First-principles data

## B2 RuTi (110) surface, 12.9 Å film
BLYP results
work function: 4.10 eV

## HfTa2O6 (I4/mmm), (100) surface, 3.5 Å film
revPBE results
work function: 2.89 eV

## PdAu, (11-20) film, about 8 Å thick ({110} on the underlying cubic axes), with Pt for the outermost Pd
DFT (r2SCAN) results
work function: 5.25 eV

## PdNiGeSi (110) surface (Pmm2), 4.7 Å film
DFT (r2SCAN) results
work function: 4.72 eV